Crystal & Symmetry & Functional & Spectral width of the hyperbolic regime [eV] & Absorptive part ε$_2$ of the interband dielectric function averaged from 800 to 2500 nm \\
\hline
LaNiAl & #62 & r2SCAN meta-GGA & 0.00 & 43 \\
CaPdGa3 & I4mm & r2SCAN meta-GGA & 0.00 & 31 \\
Ta5Nb2W5 & C2/m & r2SCAN meta-GGA & 0.00 & 30 \\
La$_2$In$_8$Al & #123 & r2SCAN meta-GGA & 0.00 & 56 \\
Nb$_6$CrRu & #139 & r2SCAN meta-GGA & 0.00 & 49 \\
Y2Mg7 & Cmcm & r2SCAN meta-GGA & 0.00 & 55 \\
NiCu$_3$ & #187 & r2SCAN meta-GGA & 0.00 & 31 \\
La2RhGa8 & P4/mmm & r2SCAN meta-GGA & 0.00 & 46 \\